Simulation summary

When an ordered monolayer of the thiol C4H10S (R-SH → RS* + ½ H2, R = butyl) on bare Ni(111) (3.85 molecules per nm², 1 per cell) is calculated with optB88-vdW on rev-vdW-DF2 geometries (remark: not checked against measurements; uncertain by about 0.2 μB), the FM slab spin moment difference, coated minus uncoated is -0.4 μB per molecule. We ran BEEF-vdW on rev-vdW-DF2 geometries on an ordered monolayer of the carboxylic acid C3H6O2 (R-COOH → RCOO* + ½ H2, R = ethyl) on clean Co(0001) single-crystal surface (4.76 molecules per nm², 1 per cell) (remark: not checked against measurements; uncertain by about 0.2 μB) and found that its FM slab spin moment difference, coated minus uncoated is 0.0 μB per molecule.